delafossite LuAgO<sub>2</sub> was studied in HSE06 hybrid DFT, where its static k value equals 10.